crystal & symmetry & system & method & remark & result \\
\hline
orthorhombic Pca2_1 HfO$_{2}$ with Al and Sc on 3.12% and 3.12% of the cation sites and compensating V_O on 1.56% of the O sites & - & zero pressure, single Hf$_{30}$AlScO$_{63}$ SQS realization, uniform (no nucleation or domain walls) switching through the tetragonal phase & HSE06 on r2SCAN+rVV10 geometries & not checked against measurements & switching barrier 58.5 meV per formula unit \\
amorphous oxide of In and Ga in the atomic ratio 1:2 & - & Ga atom (neighbours O at 1.83, 1.87 and 1.88 Å; H at 1.59 Å; nearest metal In at 2.86 Å; 1.59 Å from the defect) at an O vacancy holding two H (charge +2; as one H on metal and a hydroxyl; the missing O was bonded to 1 In and 2 Ga; nearest metals Ga at 1.8 Å, In at 2.1 Å, Ga at 2.2 Å, In at 3.3 Å and Ga at 3.6 Å) & r²SCAN & not checked against measurements; a learned potential made the glass; the structure isn't a minimum in HSE06; without the cell's charged background, about 0.2 eV higher per unit of positive charge; with the core hole its sign may differ & initial-state Ga 1s binding-energy shift (relative to its element's mean in the defect-free film) 0.14 eV; initial-state Ga 1s binding-energy shift (relative to the same atom without the defect) 0.28 eV \\
Si$_{4}$O$_{5}$N$_{2}$/Si(001) & - & Si dangling bond (backed by three Si, a centre of the Pb family) with added H near the interface, z = 0.9 Å into Si, with z = 0 at interface 1 & HISS & one site in one model; shallow levels aren't counted; a lower structure may be missing & stable charge across the gap of Si 0.00 e \\
ruthenium silicide Ru$_{2}$Si & Pnma & - & r2SCAN+SOC & not checked against measurements & ballistic conductance per area (across the (001) plane) 0.488 ×10¹⁵ S/m²; ballistic conductance per area (across the (100) plane) 0.471 ×10¹⁵ S/m²; ballistic conductance per area (across the (010) plane) 0.732 ×10¹⁵ S/m²; ballistic conductance per area (across the (110) plane) 0.637 ×10¹⁵ S/m²; ballistic conductance per area (across the (101) plane) 0.505 ×10¹⁵ S/m²; ballistic conductance per area (across the (011) plane) 0.670 ×10¹⁵ S/m² \\
rutile titanium dioxide & - & Na interstitial defect & DD-RSH-CAM & a lower state may be missing; this method missed its lab check on levels & zero phonon line (hole capture at charge 0) 3.46 eV; relaxation energy (hole capture at charge 0) 1.03 eV; mean phonon energy (hole capture at charge 0) 82 meV; lower bound on the Huang Rhys factor (hole capture at charge 0) 12.6; classical barrier to nonradiative capture (hole capture at charge 0) 1.44 eV; emission peak if radiative (hole capture at charge 0) 2.44 eV \\
gas-phase dissociation nHexNH2 → CH3CH2CH2CH2CH2CH2NH + H & - & parent molecule: hexylamine & B2GP-PLYP-D3(BJ)//ωB97X-D3(BJ) & not checked against measurements & bond dissociation energy at 0 K 4.14 eV \\
wurtzite AlN alloyed with Nd at 4.17% of the cation sites & - & fully relaxed, single Al$_{46}$Nd$_{2}$N$_{48}$ SQS, single domain & PBEsol & not checked against measurements & elastic constant C11 348 GPa; elastic constant C12 134 GPa; elastic constant C13 109 GPa; elastic constant C33 331 GPa; elastic constant C44 100 GPa \\
the gas-phase dissociative ionization e⁻ + N(OH) → N⁺ + OH + 2 e⁻ & - & - & B2GP-PLYP-D3(BJ)//ωB97X-D3(BJ) & not checked against measurements & thermochemical threshold energy at 0 K 17.48 eV \\
zinc-blende GaAs & F-43m & interstitial Al & r2SCAN with HSE06 band edges + a hydrogenic model with r2SCAN's band mass & a lower state may be missing; the guest may have taken a host atom's site; spin-orbit coupling matters here, and is left out & transition level above valence band (+1/0) 1.35 eV; transition level below conduction band (+1/0) 0.01 eV \\
isolated system of one neutral lanthanum atom and one neutral tantalum atom & - & state: lowest found, energy reference: free atoms & scalar-relativistic CCSD(T) & not checked against measurements; lacks spin-orbit coupling, which matters here & interaction energy (1.1 Å apart) 196.0 eV; interaction energy (1.2 Å apart) 127.0 eV; interaction energy (1.3 Å apart) 82.10 eV; interaction energy (1.4 Å apart) 52.88 eV; interaction energy (1.5 Å apart) 33.13 eV; interaction energy (1.6 Å apart) 20.01 eV \\
excess Mg atom in non-crystalline MgAl$_{2}$O$_{4}$ & - & averaged over cells with only the lowest-energy site of each counted & DD-PBE0 on r2SCAN geometries & not checked against measurements; a learned potential made the glass; a charge between them is left out, as it didn't stay on the guest & transition level above valence band (+2/0) 5.50 eV \\
gas-phase dissociative ionization e⁻ + GaMe2(OMe) → GaMe(OMe) + CH3⁺ + 2 e⁻ & - & - & r2SCAN-D4//ωB97X-D3(BJ) & not checked against measurements & thermochemical threshold energy at 0 K 13.07 eV \\
the reaction SiClI* → SiCl* + I* on Ru/Si-terminated CsCl-type RuSi(110) & - & - & optB88-vdW//rev-vdW-DF2 & not checked against measurements & reaction energy (each species adsorbed separately) -0.30 eV \\
amorphous oxide of In and Zn in the atomic ratio 2:1 & - & O vacancy (charge +1; the missing O was bonded to 3 In and 1 Zn; nearest metals In at 1.8 Å, In at 2.2 Å, Zn at 2.2 Å, In at 2.8 Å and In at 3.6 Å) & HSE06 & not checked against measurements; a learned potential made the glass; it may ionize in a larger cell & energy relative to the mean of the two neighbouring charge states (positive if this form is never stable) 1.45 eV \\
Mo at the Rh(111)/β-Si$_{3}$N$_{4}$(0001) coincidence interface & - & 1 solute per 1.56 nm², 25:3 surface unit cell match, twist angle 30°, Si$_{3}$N$_{4}$ strain 2% and 2% & r²SCAN & this method missed its lab check; an idealized interface, with no sites tried inside the Si3N4; the host has moments that may be an artifact & Rice-Wang change in the work of separation per solute atom (negative if embrittling) (solute on the Rh fracture surface) -0.16 eV; change in the work of separation per area (solute on the Rh fracture surface) -0.02 J/m² \\
C adatom defect in free-standing monolayer phosphorene & - & - & r2SCAN+rVV10 & - & most stable charge with Fermi level in mid gap 0.00 e \\